Compound	Space group	System	Method	Result
orthorhombic NbW	Cmmm, no. 65	-	SevenNet-0 (machine-learned potential)	formation energy -0.13 eV per atom
W3Mo2S7Se3	Cm	-	r²SCAN	me* 0.63 m_e
monoclinic Bi3Sb3Te8	C2/m, no. 12	-	r²SCAN	computed band gap 0.00 eV
hexagonal ordered Na0.5Li0.5O	P6_3/mmc, no. 194	(11-20) surface plane, 4.9 Å thick layer	HISS	computed smallest direct gap 4.332 eV